Relaxed structures from a DFT study of the aqueous cleavage of the Si-O bond of Si(CH2Cl)(CH3)2-OSiH3 (a cluster model of a silylated oxide or low-k film) by H3PO4; 3 further explicit waters

They can include metastable forms and fragments. Learned potentials proposed many of the starting structures.

The reactants' complex (3 C, 1 Cl, 20 H, 8 O, 1 P and 2 Si atoms, singlet), relaxed in B3LYP-D4 in a continuum of water:
35
pbc="F F F"
C 1.417 0.504 1.962
Si 0.237 -0.926 2.004
C 0.001 -1.65 3.696
C 0.824 -2.225 0.777
Cl -0.394 -3.564 0.582
O -1.25 -0.382 1.426
Si -2.84 -0.535 1.896
O -1.541 0.884 -3.368
P -1.366 -0.107 -2.17
O -1.107 0.859 -0.931
O -0.055 -0.942 -2.381
O -2.539 -0.992 -2.01
O 2.245 0.16 -1.959
O 0.355 2.549 -3.896
O 1.117 2.557 -1.273
H 1.503 0.913 0.944
H 2.419 0.184 2.291
H 1.075 1.308 2.634
H 0.963 -2.039 4.068
H -0.722 -2.481 3.689
H -0.356 -0.885 4.405
H 0.973 -1.797 -0.222
H 1.764 -2.695 1.101
H -3.283 -1.941 1.764
H -3.632 0.339 1.005
H -2.984 -0.099 3.305
H -0.768 1.517 -3.591
H -1.129 0.407 -0.041
H 0.846 -0.48 -2.241
H 2.026 1.079 -1.675
H 2.758 0.259 -2.776
H 0.747 2.698 -3.003
H 1.062 2.146 -4.424
H 0.297 2.126 -0.952
H 1.337 3.251 -0.634

The products' complex (3 C, 1 Cl, 20 H, 8 O, 1 P and 2 Si atoms, singlet), relaxed in B3LYP-D4 in a continuum of water:
35
pbc="F F F"
C 1.664 -0.634 -1.722
Si 0.347 0.668 -1.678
C 0.48 1.922 -3.03
C -1.337 -0.17 -1.667
Cl -2.701 1.036 -1.605
O 0.703 -2.404 1.512
Si -0.058 -3.645 0.725
O 2.027 1.127 1.719
P 0.529 1.242 1.305
O 0.082 2.558 2.007
O -0.294 0.039 1.648
O 0.478 1.54 -0.235
O 3.125 -1.167 1.463
O -2.428 3.01 1.979
O -3.013 0.363 1.796
H 1.551 -1.342 -0.888
H 2.663 -0.174 -1.655
H 1.607 -1.2 -2.666
H 1.472 2.402 -3.014
H -0.287 2.705 -2.929
H 0.35 1.433 -4.009
H -1.487 -0.768 -2.577
H -1.462 -0.827 -0.796
H -0.303 -3.312 -0.7
H -1.358 -3.963 1.369
H 0.849 -4.812 0.817
H 2.479 0.209 1.59
H -0.928 2.775 1.969
H 0.267 -1.507 1.558
H 3.546 -1.244 0.592
H 2.337 -1.764 1.424
H -2.776 2.082 1.897
H -2.709 3.464 1.169
H -2.051 0.152 1.727
H -3.364 0.206 0.905

A reactant or product on its own (3 C, 1 Cl, 10 H, 4 O, 1 P and 1 Si atoms, singlet), relaxed in B3LYP-D4 in a continuum of water:
20
pbc="F F F"
C 1.187 -1.456 1.131
Si -0.268 -0.397 0.697
C -1.059 0.454 2.133
C -1.504 -1.407 -0.298
Cl -2.827 -0.363 -0.985
O 0.266 0.852 -0.325
P 0.815 1.031 -1.765
O -0.075 2.145 -2.456
O 0.841 -0.174 -2.612
O 2.229 1.686 -1.465
H 1.654 -1.876 0.226
H 0.87 -2.292 1.776
H 1.943 -0.869 1.676
H -1.894 1.093 1.808
H -0.325 1.08 2.664
H -1.451 -0.295 2.841
H -1.99 -2.166 0.332
H -1.029 -1.913 -1.149
H -0.15 2.988 -1.974
H 2.766 1.878 -2.254
